bare Ta(110), Al atom (in C5H12AlO; bonded to O and 2 C, and to 2 Ta of the surface) of reacted AlMe2(OiPr) (split into C5H12AlO (on Ta) and H (on Ta)), coverage 0.81 per nm² / r2SCAN ΔSCF on r2SCAN+rVV10 geometries (remark: not checked against measurements; other products may be lower) / core-level Al 2p3/2 binding-energy shift (relative to Al bonded to O and 2 C in gaseous AlMe2(OiPr), after adding the adsorbate-free surface's work function) -1.69 eV / initial-state part of the Al 2p3/2 shift (relative to Al bonded to O and 2 C in gaseous AlMe2(OiPr), after adding the adsorbate-free surface's work function) 1.34 eV / final-state (screening) part of the Al 2p3/2 shift (relative to Al bonded to O and 2 C in gaseous AlMe2(OiPr), after adding the adsorbate-free surface's work function) -3.03 eV
clean Cu(111) surface, Al atom (bonded to 3 O, and to Cu of the surface) of intact adsorbed Al(OMe)3, coverage 1.14 per nm² / RPBE ΔSCF on r2SCAN+rVV10 geometries (remark: not checked against measurements) / core-level Al 2p3/2 binding-energy shift (relative to Al bonded to 3 O in gaseous Al(OMe)3, after adding the adsorbate-free surface's work function) -2.52 eV
AlN(0001), with three F for every four top Al atoms, surface Al atom (bonded to 3 N and F; 1.8 Å below the adsorbate-free surface's top heavy atom; Al-N 1.86 to 1.93 Å, Al-F 1.90 Å) beside intact adsorbed AlCl3, coverage 1.00 per nm² / HSE06 ΔSCF on r2SCAN+rVV10 geometries (remark: its lab check passed, but had no case like this; the slab has an unscreened polarization field; partly dissociated, with a bond stretched by over 18%; the slab's own field lowers the top's lines by roughly 0.55 eV against the substrate's; at best metastable, as a reacted form is lower; a bond of the surface opens) / Al 2p3/2 core-level shift with respect to the substrate line 0.87 eV
clean anatase TiO2(101) surface, Al atom (bonded to 2 C and Cl, and to O of the surface) of intact adsorbed AlMe2Cl, coverage 0.86 per nm² / r2SCAN ΔSCF on r2SCAN+rVV10 geometries (remark: not checked against measurements) / chemical shift of the aluminum 2p3/2 binding energy relative to aluminum bound to 2 C and Cl in vapour-phase dimethylaluminium chloride -2.09 eV / initial-state part of the Al 2p3/2 binding-energy shift relative to Al bonded to 2 C and Cl in gas-phase AlMe2Cl -0.62 eV / final-state (screening) contribution to the Al 2p3/2 core-level shift relative to Al bonded to 2 C and Cl in gaseous AlMe2Cl -1.47 eV
bare cubic TaN(100), distorted, Al atom (bonded to 2 C and Cl, and to N of the surface) of intact adsorbed AlMe2Cl, coverage 0.65 per nm² / PBEsol ΔSCF on r2SCAN+rVV10 geometries (remark: not checked against measurements; the thin slab distorts; the surface is metastable, as it has a lower form; the slab is probably too thin, so it may be 0.4 eV off) / ΔBE(Al 2p3/2) vs. Al bonded to 2 C and Cl in AlMe2Cl(g) (adsorbate-free surface work function added) -2.89 eV
hydroxylated α-cristobalite SiO2(101) (single silanols, 4.9 OH/nm²), Al atom (bonded to 3 O, and to O of the surface) of intact adsorbed Al(OEt)3, coverage 0.61 per nm² / r2SCAN ΔSCF on r2SCAN+rVV10 geometries (remark: not checked against measurements) / core-level Al 2p3/2 binding-energy shift (relative to Al bonded to 3 O in gaseous Al(OEt)3) -0.40 eV / initial-state part of the Al 2p3/2 shift (relative to Al bonded to 3 O in gaseous Al(OEt)3) 0.25 eV / final-state (screening) part of the Al 2p3/2 shift (relative to Al bonded to 3 O in gaseous Al(OEt)3) -0.65 eV
amorphous HfO2 surface at a coverage of 6.7 F atoms per nm², Al atom (bonded to 3 Cl, and to F of the surface) of intact adsorbed AlCl3, coverage 0.84 per nm² / r2SCAN ΔSCF on r2SCAN+rVV10 geometries (remark: not checked against measurements; one small patch, and a learned potential made the glass; the surface is metastable, as it has a lower form) / Al 2p3/2 binding energy shift relative to Al bonded to 3 Cl in gas-phase AlCl3 -0.85 eV / ΔBE_initial(Al 2p3/2) vs. Al bonded to 3 Cl in AlCl3(g) 0.20 eV / Al 2p3/2 BE shift due to final-state effects, referenced to Al with 3 bonded Cl neighbors in AlCl3 vapor -1.05 eV
Al2O3 (amorphous, bare surface), surface Al atom (bonded to 3 O, and to C of the adsorbate; level with the adsorbate-free surface's top heavy atom) beside intact adsorbed InMe3, coverage 0.90 per nm² / PBEsol ΔSCF on r2SCAN+rVV10 geometries (remark: its lab check passed, but had no case like this; one small patch, and a learned potential made the glass; partly dissociated, with a bond stretched by over 18%; at best metastable, as a reacted form is lower) / Al 2p3/2 core-level shift with respect to the substrate line -1.12 eV
TiN(111), with a full layer of NH in the places of the next N, Al atom (in C2H6Al; bonded to 2 C, and to 2 N of the surface) of the adsorbed product of the step N-H* + AlMe3 → N-AlMe2* + CH4, coverage 1.08 per nm² / RPBE ΔSCF on r2SCAN+rVV10 geometries (remark: not checked against measurements; an idealized termination; the product may have lower forms) / core-level Al 2p3/2 binding-energy shift (relative to Al bonded to 3 C in gaseous AlMe3, after adding the adsorbate-free surface's work function) -3.87 eV
Si3N4(0001) (β phase, OH: 6.0 nm⁻², NH: 6.0 nm⁻²), Al atom (bonded to 2 C and Cl, and to O of the surface) of intact adsorbed AlMe2Cl, coverage 0.67 per nm² / r2SCAN ΔSCF on r2SCAN+rVV10 geometries (remark: not checked against measurements; the surface is metastable, as it has a lower form; a bond of the surface opens) / chemical shift of the aluminum 2p3/2 binding energy relative to aluminum bound to 2 C and Cl in vapour-phase dimethylaluminium chloride -2.42 eV / initial-state part of the Al 2p3/2 binding-energy shift relative to Al bonded to 2 C and Cl in gas-phase AlMe2Cl -1.31 eV / final-state (screening) contribution to the Al 2p3/2 core-level shift relative to Al bonded to 2 C and Cl in gaseous AlMe2Cl -1.11 eV
bare Pd(111), Al atom (in C2H6Al; bonded to 2 C, and to 3 Pd of the surface) of the adsorbed product of the step AlMe3 → AlMe2* + Me*, coverage 0.95 per nm² / r2SCAN ΔSCF on r2SCAN+rVV10 geometries (remark: not checked against measurements; the product may have lower forms) / core-level Al 2p3/2 binding-energy shift (relative to Al bonded to 3 C in gaseous AlMe3, after adding the adsorbate-free surface's work function) -1.49 eV / initial-state part of the Al 2p3/2 shift (relative to Al bonded to 3 C in gaseous AlMe3, after adding the adsorbate-free surface's work function) 1.74 eV / final-state (screening) part of the Al 2p3/2 shift (relative to Al bonded to 3 C in gaseous AlMe3, after adding the adsorbate-free surface's work function) -3.23 eV
hydroxylated hexagonal La2O3(0001), with 10.0 OH per nm², Al atom (in AlClHO; bonded to O and Cl, and to 2 O of the surface) of the adsorbed product of the step O-AlMeCl* + H2O → O-AlCl(OH)* + CH4 (earlier: AlMe2Cl monomer binds at O-H and loses Me as CH4), coverage 0.83 per nm² / PBEsol ΔSCF on r2SCAN+rVV10 geometries (remark: not checked against measurements; one of several forms of this termination; the surface is metastable, as it has a lower form; the product may have lower forms; a little less sure, as it converged slowly) / chemical shift of the aluminum 2p3/2 binding energy relative to aluminum bound to 2 C and Cl in vapour-phase dimethylaluminium chloride -3.09 eV